At the DFT (r2SCAN) level, orthorhombic Nb2B3 [Cmcm, #63] (remark: not checked against measurements) shows a contribution of open sheets to the total Fermi surface area of 88 %, a contribution of closed electron sheets to the total Fermi surface area of 10 % and a relative Fermi surface area of closed hole-like pockets of 2 %.

At the DFT (PBEsol) level, a-ZrN (melt-quench model) (remark: a learned potential made the glass) shows a density of states at the Fermi level of 0.37 states/(eV atom) and an energy above the Fm-3m crystal of 0.525 eV/atom.

At the rev-vdW-DF2 level, NH2-covered Si-terminated NbSi2(10-12) (simulation cell of 1.53 nm² in the surface plane) (remark: not checked against measurements; the surface itself rearranges; at best metastable in rev-vdW-DF2; may be far too high, as forms that rebuild the surface were set aside) shows an E_form per adsorbate (mean, 14.3 nm⁻², reference states NH3(g), H2(g)) of -0.33 eV.

According to LAK on r²SCAN geometries, an O atom (of a hydroxyl; neighbours Ga at 1.88 Å (which has 4 O), Zn at 2.27 Å (5 O); H at 0.983 Å; 0.98 Å from the defect) at interstitial H (charge -1; as a hydroxyl; nearest metals Zn at 2.2 Å, Ga at 2.4 Å, Ga at 2.6 Å, In at 2.7 Å and Ga at 3.1 Å) in amorphous InGaZnO4 (remark: such values missed their lab check; a learned potential made the glass; the structure isn't a minimum in HSE06; metals trap two of the electrons, and in HSE06 such forms are almost never as stable as charge +1; includes a lasting rearrangement of the glass) has a ¹⁷O C_Q of 5.62 MHz and a quadrupole asymmetry parameter η of 0.85.

According to ωB97M-V//ωB97X-D3(BJ), the gas-phase dissociation SnMe3(OAc)⁻ (rearranged) → SnMe2(OAc) + CH3⁻ (remark: not checked against measurements; the ion is at best metastable) has an energy of dissociation at 0 K of 2.86 eV.

At the PBE0-D3(BJ) level, gaseous SiCl2(CH3)2 shows a carbon-hydrogen bond length of 1.09 Å, a silicon-carbon bond length of 1.85 Å and a silicon-chlorine bond length of 2.06 Å.

According to scalar-relativistic r²SCAN, an isolated pair of neutral Nb and Ba atoms (lowest electronic state found, the interaction energy over the bare nuclei's repulsion) (remark: not checked against measurements) has a screening function of the repulsive pair potential at 0.35 Å of 0.0916, a screening function of the repulsive pair potential at 0.4 Å of 0.0720, a screening function of the repulsive pair potential at 0.45 Å of 0.0583, a screening function of the repulsive pair potential at 0.5 Å of 0.0481, a screening function of the repulsive pair potential at 0.6 Å of 0.0330 and a screening function of the repulsive pair potential at 0.7 Å of 0.0224.

At the ωB97M(2) with measured sublimation enthalpies and rev-vdW-DF2's formation energy of the solid level, the reaction NiCp2(g) + SiH3CH3(g) → NiSi(s) + 11/5 CpH(g) + 7/5 H2(g) (remark: the same calculation in ωB97M-V missed its lab check) shows a ΔH_r at 298 K of -0.11 eV.

At the scalar-relativistic PBE0 level, an isolated neutral Ti–Zn atom pair (lowest electronic state found, head-on collision, vs. center-of-mass energy) (remark: not checked against measurements) shows a r_min(E = 1000 eV) of 0.521 Å and a r_min(E = 3000 eV) of 0.3591 Å.

At the HSE06 on r²SCAN geometries level, an O atom (bonded to 2 Ga and 1 Zn at 1.80 to 1.97 Å) in amorphous gallium zinc oxide with an atomic Ga:Zn ratio of 1:5 (pristine, quenched model 1) (remark: such values missed their lab check; a learned potential made the glass) shows a ¹⁷O C_Q of 5.72 MHz.

At the r²SCAN+rVV10 level, free-standing α-Al2O3 in the corundum structure (R-3c, (11-20) slab, thickness = 6 cation layers) (indices based on a 4.8 × 4.8 × 13.0 Å unit cell, F substituted for 1 O per 36 Å² on each face, 2 F per O removed) (remark: not checked against measurements) shows a mean cation q_Bader (cation layer 1 from the surface, two-face average) of 2.52 e, a mean cation q_Bader (cation layer 2 from the surface, two-face average) of 2.52 e and a mean cation q_Bader (cation layer 3 from the surface, two-face average) of 2.52 e.

According to rev-vdW-DF2, Al(hfac) adsorbed on Ir(111) (hfac: hexafluoroacetylacetonate) has a d_min(Al–Ir), adsorbate Al to surface Ir of 2.50 Å, a d_min(O–Ir), adsorbate O to surface Ir of 2.13 Å, a d_min(C–Ir), adsorbate C to surface Ir of 2.16 Å, a longest Al-O bond length in the adsorbate of 1.89 Å, a longest O-C bond length in the adsorbate of 1.44 Å and a maximum C–C bond distance in the adsorbate of 1.54 Å.

At the DFT (r2SCAN) level, an In atom (bonded to 6 O; to 5 O without the defect; 2.13 Å from the defect) at an O vacancy (charge +2; the missing O was bonded to 2 In and 1 Zn; nearest metals In at 2.1 Å, Zn at 2.2 Å, In at 2.6 Å, In at 3.3 Å and In at 3.4 Å) in amorphous In-Ga-Zn-O (In:Ga:Zn = 10:1:1) (remark: not checked against measurements; a learned potential made the glass; without the cell's charged background, about 0.2 eV higher per unit of positive charge; with the core hole its sign may differ) shows an initial-state ΔBE(In 1s) vs. the In mean in the defect-free film of 0.21 eV and a ΔE_B(In 1s, initial state) with respect to the same site in the defect-free cell of 0.23 eV.

According to hybrid DFT (HSE06), Mn on Y's site in cubic Y2O3 [Ia-3] (in its lowest form at each charge) (remark: the supercell may bias an open shell's anisotropy; not checked against measurements) has a lowest principal value of the defect elastic dipole, q = -1, Fermi energy at the valence-band maximum (expansion positive) of -3.5 eV, an elastic dipole tensor, middle principal component, q = -1, E_F at VBM, positive if the defect expands the lattice of -3.5 eV and a largest elastic dipole eigenvalue at charge -1, Fermi energy at the valence-band maximum (positive if the lattice expands) of -0.2 eV.

According to rev-vdW-DF2, an ordered monolayer of the thiol C11H24OS (R-SH → RS* + H*, R = 11-hydroxyundecyl, H* on a surface anion) on clean anatase TiO2(101) surface (coverage 5.17 molecules nm⁻², 2 per surface cell) (remark: not checked against measurements; protons moved, so the layer isn't quite the equation's product) has a monolayer formation energy per molecule from the uncoated substrate and the vapor (negative values favorable) of -1.72 eV and an area-normalized reaction energy with respect to the uncoated substrate and the vapor (negative values favorable) of -8.9 eV/nm².

At the ωB97M-V/SMD//B3LYP-D4 level, the H3PO4-aided reaction of Si(OH)3-NHSiH3 (SiN cluster model) with liquid water to break the Si-N bond (with 3 extra explicit water molecules and 1 M etchant, via an associative route) (remark: this method missed its lab check; ωB97M-V's Si-N barriers are far below those from measured etch rates) shows a gas-phase electronic energy term in the Gibbs free energy barrier ΔG‡ at 25 °C of -63.5 kJ/mol, a ΔΔG‡_solv (continuum model, 25 °C) of 27.4 kJ/mol, a ΔZPVE term in ΔG‡ (25 °C) of 17.3 kJ/mol, a thermal correction to ΔH‡ at 25 °C (ZPE not included) of -3.8 kJ/mol and an entropy term (-TΔS) of the free energy barrier at 25 °C of 63.3 kJ/mol.

At the ωB97M-V/SMD//B3LYP-D4 level, the rupture of the Si–N linkage upon H2PO4⁻ attack on SiF3–NHSiH3 (a molecular model of silicon nitride) in aqueous media (with 3 extra explicit water molecules and 1 M etchant, via an associative route) (remark: this method missed its lab check) shows a G_rel of the reactant complex (RC) at 25 °C, with the infinitely separated reactants set to zero of 18.2 kJ/mol, a free energy of the Si–O bond-forming transition state TS1 relative to the isolated reactants at 25 °C of 22.8 kJ/mol, a ΔG for forming the first intermediate, an adduct, from the separate reactants at 25 °C of -21.9 kJ/mol, a free energy at 25 °C of the second activated complex (2 hydrogen transfers) relative to the sum of the individual reactant free energies of 17.4 kJ/mol, a Gibbs free energy of the second intermediate (adduct) relative to the separated reactants at 25 °C of -15.3 kJ/mol and a G(TS3) − ΣG(isolated reactants) for Si–O bond making with H transfer at 25 °C of 4.4 kJ/mol.

At the transition-state theory on HSE06-D3(BJ)//r²SCAN+rVV10 level, the reaction Si-H* + BuPO3H2 → Si-O2P(OH)Bu* + H2 (BuPO3H2 = butylphosphonic acid) on dimerized Si(100)-(2×1) surface saturated with one H atom per dimer atom (in-plane cell area 1.18 nm², pressure of the gas 10 Pa) (remark: not checked against measurements) shows a decadic logarithm of the rate constant for release of the gaseous product from the surface in s⁻¹ at 250 °C of 12.4.

According to DFT (r2SCAN), interstitial N in monoclinic ZrO2 [P21/c] (charge -1, on the O site with 3 Zr at 2.05 to 2.16 Å) (remark: such values missed their lab check) has an initial-state O 1s core-level binding energy shift relative to the pristine crystal for an atom 4.4 Å from the defect center of -0.30 eV.

According to rev-vdW-DF2, the reaction Ru(cyclo[C(CH2CH2)CHCHCHCH])(EtCp)* → Ru(EtCp)* + cyclo[C(CH2CH2)CHCHCHCH]* on Ru(10-11) (remark: this method puts whole depositions too far uphill) has a reaction energy with each species adsorbed separately of -0.78 eV.

According to a collision-limit estimate on PBE0-D3(BJ), the gas-phase reaction RuBr → Ru + Br (remark: not checked against measurements; spin-orbit coupling is treated only roughly) has an upper limit of log10 k∞ (k∞ in s⁻¹) at 200 °C of -18.2, an upper limit of log10 k∞ (k∞ in s⁻¹) at 300 °C of -12.5 and an upper limit of log10 k∞ (k∞ in s⁻¹) at 400 °C of -8.4.

At the ωB97M-V//ωB97X-D3(BJ) level, the gas-phase protolysis Al(CH3)3 + HI → Al(CH3)2I + CH4 (remark: this method missed its lab check on activation energies) shows a Δ‡H at 298 K (singlet PES, referenced to separated reactants) of 5.9 kJ/mol.

According to r²SCAN+rVV10, wurtzite AlN with B on 8.33% of the cation sites ((0001) film at +3% biaxial strain, one quasi-random Al44B4N48 cell, uniform polarization reversal through the layered hexagonal structure) has a spontaneous polarisation along c, taken as half the switched charge of 125.1 μC/cm², a mean anion travel with respect to the cation sublattice of 1.065 Å and an effective charge per anion over the polarization reversal path of -3.04 e.

At the DFT (r2SCAN) level, an O atom (bonded to 2 In and 2 Ga; 3.93 Å from the defect) at interstitial H (charge -1; as a hydroxyl; nearest metals In at 2.5 Å, In at 2.7 Å, In at 2.7 Å, In at 2.7 Å and In at 2.8 Å) in amorphous indium gallium oxide with an atomic In:Ga ratio of 3:1 (remark: such values missed their lab check; a learned potential made the glass; it may ionize in a larger cell; metals trap two of the electrons, and in HSE06 such forms are almost never as stable as charge +1) shows a ¹⁷O C_Q of 2.68 MHz and a quadrupole asymmetry parameter η of 0.54.